Calculated properties

Q: What does r²SCAN give for LuH (Fm-3m)?
A: The magnetization M is 0.00 μB per atom.

Q: What does r²SCAN give for CsPd9Sb4 (I4/mcm) (no spin)?
A: The heat of formation is -0.37 eV/atom.

Q: What does r²SCAN give for Hf14Os20Ga11 (I4/m)?
A: The bulk modulus K is 230 GPa.

Q: What does r²SCAN give for TaNb4S4 (R3m)?
A: The density is 7.88 g/cm³, the formation energy ΔE_cp relative to the most competing phases is 96 meV atom⁻¹, the cohesive energy E_c is 5.99 eV/atom and the density of states at the Fermi energy is 0.66 per eV per atom.